DFT results

Task: estimate the r2SCAN on HSE06 geometries result for the Zr–Y complex (Zr_Hf–Y_Hf) in orthorhombic HfO2 [Pca21, No. 29] (charge 0, spin 1/2, about C1 symmetry, nucleus: Hf with 7 O at 2.03 to 2.25 Å, 2.25 Å from the atom with the most spin) (remark: the electron may be partly the host's own; the isotropic part lacks core polarization).
Answer: isotropic ¹⁷⁷Hf hyperfine coupling a -9.36 MHz and axial ¹⁷⁷Hf hyperfine coupling b (A∥ = a + 2b) 0.32 MHz